DFT results

* an O vacancy near the interface of amorphous HfO2 on monolayer MoS2, 3.1 Å into the amorphous HfO2 from interface 1, at a site bonded to 3 Hf: TASK (remark: one site in one model; one charge is only metastable; a lower structure may be missing; the same calculation in HSE06 missed its lab check) thermodynamic charge transition level ε(+2/+1) relative to the valence band maximum of monolayer MoS₂ 2.04 eV